- Ti4Au4AlTl3 [P-43m]: DFT-LDA (remark: doubtful: it includes the strain energy of another functional's geometry) energy of mixing from TiAuAl and TiAuTl in the F-43m structure -10.94 meV/atom